Compound; Case; Theory; Remark; Result
sapphire (Al₂O₃); Hf_Al-Oᵢ pair, charge +2, spin 1/2, about C1 symmetry, nucleus: O with 4 Al at 1.88 to 2.08 Å and 1 O at 2.16 Å, 2.16 Å from the atom with the most spin; DD-PBE0 on HSE06 geometries; -; "isotropic ¹⁷O hyperfine coupling a -44.3 MHz; axial ¹⁷O hyperfine coupling b (A∥ = a + 2b) -41.1 MHz; quadrupole coupling eQVzz/h of ¹⁷O -1.81 MHz; net spin on the atom (in its Voronoi cell) 0.237 electrons"
NH₂/NH-terminated β-Si₃N₄(0001) (6.0 NH₂/nm², 6.0 NH/nm²); etch step (*N)2(*NH)SiH + H2O(g) → (*N)2SiH(OH)···*NH2 (H2O adding across the Si-N back bond (to *NH)), 1.50 nm² cell; HSE06-D3(BJ)//r2SCAN+rVV10 with a ωB97M-V cluster correction; not checked against measurements; adsorption energy before reaction (negative if bound) -0.57 eV
(101) face of alpha-cristobalite SiO₂ carrying 4.9 hydroxyls per square nanometre as single silanols; "C atom (in C4H11N2Sb; bonded to 2 H and N) of the adsorbed product of the step O-Sb(NMe2)2* + H → O-Sb(NMe2)(NMeCH2)* + H2 (earlier: Sb(NMe2)3 binds at O-H and loses NMe2 as HNMe2), coverage 0.61 per nm²"; PBEsol ΔSCF on r2SCAN+rVV10 geometries; "not checked against measurements; the product may have lower forms; less sure, as electrons probably drifted into a level that the hole pulls down; about the mean of a spin-split line"; core-level C 1s binding-energy shift (relative to C bonded to 3 H and N in gaseous Sb(NMe2)3) -0.62 eV
pristine (001) facet of m-HfO₂; "surface Hf atom (bonded to 5 O and H, and to C of the adsorbate; 0.8 Å below the adsorbate-free surface's top heavy atom) beside intact adsorbed GaEt3, coverage 0.95 per nm²"; r2SCAN on r2SCAN+rVV10 geometries; the surface is metastable, as it has a lower form; "Bader charge of Hf (ground state) 2.57 e; Bader charge of Hf (with the core hole, counting its charge) 2.63 e"
a Si vacancy near the interface of Al2O3 on 4H-SiC(0001); 3.3 Å into the 4H-SiC from interface 1, the Si face, (0001), of 4H-SiC against Al2O3, at a site bonded to 4 C; HSE06; "one site in one model; the defect moves or rebonds away from this site; this method missed its lab check"; isotropic C-13 hyperfine coupling of the atom with the most spin (charge state +1) 123.2 MHz
monoclinic Ga₂O₃; Sn_Ga-V_O pair, on the Ga site with 4 O neighbours at a mean 1.84 Å and the O site with 3 Ga neighbours at a mean 1.91 Å, net spin 1 μB at charge +2 and 0 μB at charge +1, in a metastable form at charge +2; HSE06; "one charge is never the lowest (negative U); the pair isn't bound at some charges; the host also self-traps holes; such barriers missed their lab check, and real ones can be far lower"; "classical capture barrier from the configuration-coordinate curves (hole capture at charge +1) 0.01 eV; Marcus capture barrier (hole capture at charge +1) 0.01 eV"
AlN(10-10), with one NH2 on each top Al and one H on each top N; "Cl atom (bonded to B; accepting an H bond from N; one of 2 alike) of intact adsorbed BCl3, coverage 1.08 per nm²"; r2SCAN on r2SCAN+rVV10 geometries; -; "Bader charge of Cl (ground state) -0.72 e; Bader charge of Cl (with the core hole, counting its charge) 0.01 e; adsorbate's gain of Bader electrons with the core hole (which overstates the charge transfer) 0.14"
initially bare Ge(100), with buckled dimers (p(2×2)), after adsorbing 4.7 I per nm²; reaction 1/2 I2(g) → I(surface), 1.28 nm² cell; RPBE//r2SCAN+rVV10; r2SCAN+rVV10 missed its lab check on metals; "mean reaction energy (from zero up to this coverage) -1.07 eV; mean reaction energy (from 3.1 per nm² up to this coverage) -0.89 eV"